Calculations on the cleavage of the Si–N bond of the silicon nitride cluster model SiF3-NHSiH3 by HF in aqueous solution (1 M etchant, 6 more waters treated explicitly, associative channel) with r2SCAN-D4/SMD//B3LYP-D4 (remark: this method missed its lab check) yield a Gibbs energy of the reactant complex relative to the separated reactants (25 °C) of 27.8 kJ/mol, a Gibbs energy of the first transition state relative to the separated reactants (Si-F forms and H transfer, 25 °C) of 29.9 kJ/mol, a Gibbs energy of the first intermediate relative to the separated reactants (adduct, 25 °C) of -16.7 kJ/mol, a Gibbs energy of the second transition state relative to the separated reactants (H transfer, 25 °C) of -8.3 kJ/mol, a Gibbs energy of the second intermediate relative to the separated reactants (adduct, 25 °C) of -20.6 kJ/mol and a Gibbs energy of the third transition state relative to the separated reactants (Si-O forms, 25 °C) of -0.3 kJ/mol.
With LC-ωPBE-D3(BJ)/SMD//B3LYP-D4, we obtain for the aqueous cleavage of the Si-O bond of Si(OH)-O at a corner of the cube Si8O12, whose other corners bear H (a cluster model of SiO2) by water (helped by H3PO4) (1 M etchant, 3 more waters treated explicitly, associative channel) (remark: this method missed its lab check) a Gibbs energy of the reactant complex relative to the separated reactants (25 °C) of 6.7 kJ/mol, a Gibbs energy of the intermediate relative to the separated reactants (adduct, 25 °C) of 82.5 kJ/mol, a Gibbs energy of the second transition state relative to the separated reactants (Si-O breaks and H transfer, 25 °C) of 91.1 kJ/mol and a Gibbs energy of the product complex relative to the separated reactants (25 °C) of 22.3 kJ/mol.
Calculations on the aqueous cleavage of the Si-Si bond of Si(OH)3-Si(GeH3)3 (a cluster model of SiGe) by HF2⁻ (3 further explicit waters, etchant at 1 mol/L, associative path) with r2SCAN-D4/SMD//B3LYP-D4 (remark: this method missed its lab check) yield a Gibbs energy of the reactant complex relative to the separated reactants (25 °C) of 0.4 kJ/mol, a Gibbs energy of the first transition state relative to the separated reactants (Si-F forms, 25 °C) of 47.1 kJ/mol, a Gibbs energy of the first intermediate relative to the separated reactants (adduct, 25 °C) of 17.0 kJ/mol, a Gibbs energy of the second intermediate relative to the separated reactants (with the bond broken and a new group on the center, 25 °C) of -5.4 kJ/mol, a Gibbs energy of the third transition state relative to the separated reactants (2 H transfers, 25 °C) of 8.5 kJ/mol and a Gibbs energy of the product complex relative to the separated reactants (25 °C) of -92.4 kJ/mol.
With ωB97M-V/SMD//B3LYP-D4, we obtain for the aqueous cleavage of the Si-O bond of Si(CH2NH2)(OH)2-OSiH3 (a cluster model of a low-k film or a silane's monolayer) by water (helped by H3PO4) (3 further explicit waters, etchant at 1 mol/L, associative path) (remark: this method missed its lab check) a Gibbs energy of the reactant complex relative to the separated reactants (25 °C) of -31.1 kJ/mol, a Gibbs energy of the first transition state relative to the separated reactants (Si-O forms, 25 °C) of 4.3 kJ/mol, a Gibbs energy of the first intermediate relative to the separated reactants (adduct, 25 °C) of 3.4 kJ/mol, a Gibbs energy of the second transition state relative to the separated reactants (H transfer, 25 °C) of 19.4 kJ/mol, a Gibbs energy of the second intermediate relative to the separated reactants (adduct, 25 °C) of 15.3 kJ/mol and a Gibbs energy of the third transition state relative to the separated reactants (Si-O breaks and H transfer, 25 °C) of 18.8 kJ/mol.
With LC-ωPBE-D3(BJ)/SMD//B3LYP-D4, we obtain for the SiF3-SiH(SiH3)2 + CH3CO3H reaction (aqueous Si-Si oxidation, cluster model of Si) (stepwise oxidative pathway, 1 M etchant, 3 added explicit waters) (remark: this method missed its lab check) a Gibbs energy of the reactant complex relative to the separated reactants (25 °C) of 26.9 kJ/mol, a Gibbs energy of the first transition state relative to the separated reactants (Si-O forms and H transfer, 25 °C) of 30.4 kJ/mol, a Gibbs energy of the intermediate relative to the separated reactants (adduct, 25 °C) of 23.3 kJ/mol, a Gibbs energy of the second transition state relative to the separated reactants (2 Si-O bonds form, Si-Si breaks and O-O breaks, 25 °C) of 65.3 kJ/mol and a Gibbs energy of the product complex relative to the separated reactants (25 °C) of -501.4 kJ/mol.
Calculations on the cleavage of the Sc–N bond by H3PO4 in water for the Sc(OH)F(H2O)-NHSc(OH)2(H2O) cluster model of ScN (3 additional explicit water molecules, 1 M etchant, pathway in which the metal first binds the incoming group) with LC-ωPBE-D3(BJ)/SMD//B3LYP-D4 (remark: this method missed its lab check; includes the metal's uptake of water; the metal may hold too few waters; forms with a further bridge, which can be much lower, were left out) yield a Gibbs energy of the reactant complex relative to the separated reactants (25 °C) of -119.8 kJ/mol, a Gibbs energy of the first transition state relative to the separated reactants (Sc-O forms, 25 °C) of -103.8 kJ/mol, a Gibbs energy of the intermediate relative to the separated reactants (with the bond whole and a new group other than water on the metal, 25 °C) of -153.9 kJ/mol, a Gibbs energy of the second transition state relative to the separated reactants (Sc-N breaks and H transfer, 25 °C) of -102.6 kJ/mol and a Gibbs energy of the product complex relative to the separated reactants (25 °C) of -218.9 kJ/mol.
With LC-ωPBE-D3(BJ)/SMD//B3LYP-D4, we obtain for the cleavage of the Al–N bond by HBr in water for the AlCl2(H2O)-NH2 cluster model of AlN (pathway with the new ligand coordinating to the metal first, 3 additional explicit waters, preformed etchant complex at 1 mol/L) (remark: this method missed its lab check; includes the metal's uptake of water; the metal may hold too few waters) a Gibbs energy of the reactant complex relative to the separated reactants (25 °C) of -38.8 kJ/mol, a Gibbs energy of the first transition state relative to the separated reactants (Al-Br forms, 25 °C) of -5.9 kJ/mol, a Gibbs energy of the intermediate relative to the separated reactants (with the bond whole and a new group other than water on the metal, 25 °C) of -8.7 kJ/mol, a Gibbs energy of the second transition state relative to the separated reactants (Al-N breaks and H transfer, 25 °C) of 54.8 kJ/mol and a Gibbs energy of the product complex relative to the separated reactants (25 °C) of -12.6 kJ/mol.
With DLPNO-CCSD(T)/CBS//B3LYP-D4 plus ωB97M-V/SMD solvation, we obtain for Si–O bond scission by water in the low-k SiOCH cluster model Si(CH3)(OH)2–OSiH3 under aqueous conditions (no further explicit solvent waters, etchant at 1 M, associative pathway) (remark: this method missed its lab check) a Gibbs energy of the reactant complex relative to the separated reactants (25 °C) of 9.2 kJ/mol, a Gibbs energy of the first transition state relative to the separated reactants (Si-O forms, 25 °C) of 126.2 kJ/mol, a Gibbs energy of the intermediate relative to the separated reactants (adduct, 25 °C) of 119.8 kJ/mol, a Gibbs energy of the second transition state relative to the separated reactants (Si-O breaks and H transfer, 25 °C) of 159.6 kJ/mol and a Gibbs energy of the product complex relative to the separated reactants (25 °C) of 32.2 kJ/mol.
With r2SCAN-D4/SMD//B3LYP-D4, we obtain for Ti–O bond cleavage in Ti(OH)3-OTi(OH)3 (a cluster model of TiO2) by HF together with H3O⁺ in aqueous solution (pathway with the new ligand coordinating to the metal first, 3 additional explicit waters, preformed etchant complex at 1 mol/L) (remark: this method missed its lab check; includes the metal's uptake of water; the metal may hold too few waters; forms with a further bridge, which can be much lower, were left out) a Gibbs energy of the reactant complex relative to the separated reactants (25 °C) of -36.4 kJ/mol, a Gibbs energy of the first transition state relative to the separated reactants (Ti-F forms and H transfer, 25 °C) of -31.4 kJ/mol, a Gibbs energy of the intermediate relative to the separated reactants (with the bond whole and a new group other than water on the metal, 25 °C) of -77.8 kJ/mol and a Gibbs energy of the product complex relative to the separated reactants (25 °C) of -42.9 kJ/mol.
Calculations on Si–C bond cleavage in the SiC or SiCO cluster model Si(OH)3-CH2Si(OH)3 by HF2⁻ in aqueous solution (1 M etchant, 3 more waters treated explicitly, associative channel) with ωB97M-V/SMD//B3LYP-D4 (remark: this method missed its lab check) yield a Gibbs energy of the reactant complex relative to the separated reactants (25 °C) of 5.5 kJ/mol, a Gibbs energy of the first transition state relative to the separated reactants (Si-F forms, 25 °C) of 54.4 kJ/mol, a Gibbs energy of the intermediate relative to the separated reactants (adduct, 25 °C) of 28.4 kJ/mol, a Gibbs energy of the second transition state relative to the separated reactants (Si-C breaks and H transfer, 25 °C) of 137.8 kJ/mol and a Gibbs energy of the product complex relative to the separated reactants (25 °C) of -91.4 kJ/mol.
With LC-ωPBE-D3(BJ)/SMD//B3LYP-D4, we obtain for the aqueous silicon oxynitride etch step in which water breaks the Si-N bond of the model cluster Si(OSiH3)2(NH2)-NHSiH3 with the help of NH3 (1 M etchant, 3 more waters treated explicitly, associative channel) (remark: this method missed its lab check) a Gibbs energy of the reactant complex relative to the separated reactants (25 °C) of 28.0 kJ/mol, a Gibbs energy of the first transition state relative to the separated reactants (Si-O forms and H transfer, 25 °C) of 43.3 kJ/mol, a Gibbs energy of the first intermediate relative to the separated reactants (adduct, 25 °C) of 40.0 kJ/mol, a Gibbs energy of the second transition state relative to the separated reactants (H transfer, 25 °C) of 44.0 kJ/mol, a Gibbs energy of the second intermediate relative to the separated reactants (adduct, 25 °C) of -1.2 kJ/mol and a Gibbs energy of the third intermediate relative to the separated reactants (adduct, 25 °C) of 11.9 kJ/mol.
With r2SCAN-D4/SMD//B3LYP-D4, we obtain for the reaction of the HF2⁻ anion with Al(OH)F(H2O)–OAl(OH)2(H2O) (model compound for Al2O3) that cleaves the Al–O linkage in water (3 additional explicit water molecules, 1 M etchant, pathway in which the metal first binds the incoming group) (remark: this method missed its lab check; includes the metal's uptake of water; the metal may hold too few waters; forms with a further bridge, which can be much lower, were left out) a Gibbs energy of the reactant complex relative to the separated reactants (25 °C) of -37.9 kJ/mol and a Gibbs energy of the first transition state relative to the separated reactants (Al-F forms, 25 °C) of -14.9 kJ/mol.
With ωB97M-V/SMD//B3LYP-D4, we obtain for the aqueous cleavage of the Si-O bond of Si-OH at a corner of the cage Si4O6, whose other corners bear H (a cluster model of SiO2) by water (helped by H3PO4) (1 M etchant, 3 more waters treated explicitly, associative channel) (remark: this method missed its lab check) a Gibbs energy of the reactant complex relative to the separated reactants (25 °C) of 14.9 kJ/mol, a Gibbs energy of the first transition state relative to the separated reactants (Si-O forms, 25 °C) of 49.0 kJ/mol, a Gibbs energy of the first intermediate relative to the separated reactants (adduct, 25 °C) of 36.0 kJ/mol, a Gibbs energy of the third intermediate relative to the separated reactants (adduct, 25 °C) of 37.0 kJ/mol, a Gibbs energy of the fourth transition state relative to the separated reactants (Si-O breaks, 25 °C) of 47.4 kJ/mol and a Gibbs energy of the product complex relative to the separated reactants (25 °C) of 18.2 kJ/mol.
Calculations on cleavage of the SiH(OH)-Si back bond (the Si-Si bond) by water with NH3 as helper on an edge of a ten-atom Si cluster capped with H, representing a Si(100) face, in aqueous solution (3 additional explicit water molecules, 1 M etchant, direct pathway without adduct formation) with PBE0-D3(BJ)/SMD//B3LYP-D4 (remark: this method missed its lab check) yield a Gibbs energy of the reactant complex relative to the separated reactants (25 °C) of 6.5 kJ/mol, a Gibbs energy of the first transition state relative to the separated reactants (Si-O forms, Si-Si breaks and H transfer, 25 °C) of 41.3 kJ/mol, a Gibbs energy of the intermediate relative to the separated reactants (with the bond broken and a new group on the center, 25 °C) of 17.7 kJ/mol, a Gibbs energy of the second transition state relative to the separated reactants (H transfer, 25 °C) of 30.5 kJ/mol and a Gibbs energy of the product complex relative to the separated reactants (25 °C) of -45.4 kJ/mol.
Calculations on the aqueous cleavage of the Ge-Si bond of Ge(OH)2-Si on an edge of a ten-atom cage cut from silicon and capped with H, as on a (100) face, with Si elsewhere (a cluster model of SiGe) by F⁻ (1 M etchant, 3 more waters treated explicitly, associative channel) with ωB97M-V/SMD//B3LYP-D4 (remark: this method missed its lab check) yield a Gibbs energy of the reactant complex relative to the separated reactants (25 °C) of 20.1 kJ/mol, a Gibbs energy of the first transition state relative to the separated reactants (Ge-F forms, 25 °C) of 44.7 kJ/mol, a Gibbs energy of the first intermediate relative to the separated reactants (adduct, 25 °C) of 29.8 kJ/mol, a Gibbs energy of the second intermediate relative to the separated reactants (with the bond broken and a new group on the center, 25 °C) of 93.1 kJ/mol, a Gibbs energy of the third transition state relative to the separated reactants (H transfer, 25 °C) of 117.4 kJ/mol and a Gibbs energy of the product complex relative to the separated reactants (25 °C) of 43.3 kJ/mol.
Calculations on the aqueous oxidation of the Si-Si bond of Si(OH)-Si at a corner of a ten-atom cage cut from silicon and capped with H, as on a (111) face (a cluster model of silicon) by H2O2 with F⁻ (3 additional explicit water molecules, 1 M preassociated etchant, stepwise oxidation) with ωB97M-V/C-PCM//B3LYP-D4 (remark: this method missed its lab check) yield a Gibbs energy of the reactant complex relative to the separated reactants (25 °C) of 10.7 kJ/mol, a Gibbs energy of the intermediate relative to the separated reactants (adduct, 25 °C) of 50.5 kJ/mol, a Gibbs energy of the second transition state relative to the separated reactants (Si-O forms, Si-Si breaks, O-O breaks and H transfer, 25 °C) of 66.7 kJ/mol and a Gibbs energy of the product complex relative to the separated reactants (25 °C) of -490.8 kJ/mol.